* Rb2Sr(SeO4)2 (R-3m): r2SCAN bulk modulus K 42 GPa
* La4PdSn3 (Pmm2): r2SCAN formation energy from the elements -0.85 eV atom⁻¹
* Sr2Ni4ZnGe3 (P-4m2, tetragonal): r2SCAN density of states at the Fermi level 0.65 per eV per atom
* Mg2TiSiN4 (Pmn21): r2SCAN CBM effective mass 1.50 mₑ
* Nb2Co2Pt (P4/mbm, tetragonal): r2SCAN R at λ = 450 nm 57 %, R at λ = 550 nm 54 %, R at λ = 633 nm 56 %, R at λ = 650 nm 56 %
* C12H13F3N2O4 (P21, monoclinic): r²SCAN+rVV10 volume 9.1 Å³ per atom
* Zr10GaSb6 (P-31m): r2SCAN single-crystal elastic constant C11 219 GPa, single-crystal elastic constant C12 86.4 GPa, single-crystal elastic constant C13 57.2 GPa, single-crystal elastic constant C33 233 GPa, single-crystal elastic constant C44 51.3 GPa, single-crystal elastic constant C15 16.0 GPa
* La2CoCu3As4 (P-4m2): r2SCAN size of the Co NMR quadrupolar coupling C_Q 117 MHz, maximum cobalt nuclear quadrupole resonance (NQR) frequency 25.1 MHz
* Fr2KZrOF5 (I4mm, tetragonal): r2SCAN mean Bader charge on francium atoms 0.92 e, mean Bader charge on potassium atoms 0.89 e, mean Bader charge on zirconium atoms 2.71 e, mean Bader charge on oxygen atoms -1.29 e, mean Bader charge on fluorine atoms -0.83 e
* Ti6WGa5 (C2/m, monoclinic): r2SCAN interband contribution to ε_2 at 0.5 eV 65, interband contribution to ε_2 at 0.75 eV 45, interband contribution to ε_2 at 1 eV 33, interband contribution to ε_2 at 1.25 eV 29, interband contribution to ε_2 at 1.5 eV 26, interband contribution to ε_2 at 2 eV 24
* Cs4PuCl6 (Cmce, orthorhombic): r²SCAN+U magnetic moment at the Pu site 5.50 μ_B
* Cs2ThI2Br4 (I4/mmm): r²SCAN+rVV10 shifted to the HSE06 gap lowest photon energy with direct absorption coefficient α_dir ≥ 1 μm⁻¹ 4.67 eV, calculated absorption edge offset above E_g 0.19 eV, lowest photon energy with direct absorption coefficient α_dir ≥ 10 μm⁻¹ 4.81 eV, linear absorption coefficient (direct transitions, 589 nm) 0.00 per μm, maximum theoretical PV efficiency for a 0.5-micrometer-thick absorber (direct absorption only) 0.0 %
* MnTa2Se5 (Cmcm, orthorhombic): r²SCAN+rVV10 magnetic moment at the Mn site 3.61 μ_B, magnetic moment at the Ta site -0.28 μ_B
* Mo5Pt4 (I4/mmm, tetragonal): r2SCAN Fermi-level DOS projected onto Mo 4d orbitals (per eV per Mo atom) 0.92, Fermi-level DOS projected onto Pt 5d orbitals (per eV per Pt atom) 0.39
* KHg2F6 (C2/m, monoclinic): r²SCAN+rVV10 mean Bader charge on potassium atoms 0.92 e, mean Bader charge on mercury atoms 1.46 e, mean Bader charge on fluorine atoms -0.64 e
* CsEr5S8 (C2/m, monoclinic): r²SCAN+rVV10 Er–S nearest-neighbor distance 2.62 angstrom, Cs–S nearest-neighbor distance 3.63 angstrom